Computed values

At the r²SCAN level, Al2Cu2TeS3 (space group C2) (remark: signs depend on the cell's orientation) shows a piezoelectric stress coefficient (e14) of -0.01 C/m², a piezoelectric stress coefficient (e16) of 0.06 C/m², a piezoelectric stress coefficient (e21) of 0.09 C/m², a piezoelectric stress coefficient (e22) of -0.06 C/m², a piezoelectric stress coefficient (e23) of -0.09 C/m² and a piezoelectric stress coefficient (e25) of -0.03 C/m².

At the r²SCAN+U and HSE06 level, Mn2MgGe4O12 (space group C2) (remark: signs depend on the cell's orientation) shows a piezoelectric stress coefficient (e14) of 0.01 C/m², a piezoelectric stress coefficient (e16) of 0.13 C/m², a piezoelectric stress coefficient (e21) of 0.50 C/m², a piezoelectric stress coefficient (e22) of 0.36 C/m², a piezoelectric stress coefficient (e23) of -0.07 C/m² and a piezoelectric stress coefficient (e25) of -0.12 C/m².

According to r²SCAN+U and HSE06, VMnMg2O6 (space group P1) (remark: signs depend on the cell's orientation) has a piezoelectric stress coefficient (e21) of -0.47 C/m², a piezoelectric stress coefficient (e22) of 0.04 C/m², a piezoelectric stress coefficient (e23) of -0.55 C/m², a piezoelectric stress coefficient (e24) of -1.36 C/m², a piezoelectric stress coefficient (e25) of -0.16 C/m² and a piezoelectric stress coefficient (e26) of -0.10 C/m².

According to r²SCAN+rVV10 and HSE06, MnMg4Te5 (space group I-4) (remark: signs depend on the cell's orientation) has a piezoelectric stress coefficient (e14) of 0.11 C/m², a piezoelectric stress coefficient (e15) of 0.08 C/m², a piezoelectric stress coefficient (e31) of 0.08 C/m² and a piezoelectric stress coefficient (e36) of 0.11 C/m².